Simulation summary

Calculations on a regular Si-Si bond with added N near the interface of SiO2 on Si(001) (model 3) (1.6 Å into the Si from interface 1) with HSE06 (remark: one site in one model; shallow levels aren't counted; the defect moves or rebonds away from this site; its rebonding leaves an atom further out short of a bond) yield an equilibrium charge state at E$_F$ = E$_{VBM}$ of Si of 1 e and a stable charge state at the Si CBM of -1 e.
Calculations on N_Si + H near the Si$_3$N$_4$/Si(001) interface (z = 4.3 Å into Si, with z = 0 at interface 1) with HSE06 (remark: one site in one model; shallow levels aren't counted; the passivant doesn't stay bonded at the defect) yield an equilibrium charge state at E$_F$ = E$_{VBM}$ of Si of 2 e and a stable charge state at the Si CBM of 0.00 e.
With r²SCAN, we obtain for a silicon vacancy close to the Si(001)/Si$_2$N$_2$O interface (3.5 Å into the Si from interface 1, Si coordination 4) (remark: one site in one model; shallow levels aren't counted; a nearby site is lower; a lower state of another sort isn't counted; a broken-symmetry spin state) an equilibrium charge state at E$_F$ = E$_{VBM}$ of Si of 0.00 e and a stable charge state at the Si CBM of -1 e.
Calculations on a vacant O site with F introduced at the defect near the boundary between Si$_4$O$_5$N$_2$ and (001)-oriented Si (at a depth of 4.7 Å in amorphous Si$_4$O$_5$N$_2$ from interface 1) with HISS (remark: one site in one model; shallow levels aren't counted; its depth differs with its charge) yield an equilibrium charge state at E$_F$ = E$_{VBM}$ of Si of 1 e and a stable charge state at the Si CBM of 0.00 e.